DFT results

chalcopyrite zinc tin arsenide / AM05 / heat of formation -0.16 eV/atom [observed: formation enthalpy = -58.6 kJ/mol]